Simulation summary

At the PW91 level, a (100) film of PdSn (about 9 Å thick, with Si for the outermost Sn) shows a density of states within about 0.2 eV of the Fermi level of 0.458 states/eV per atom.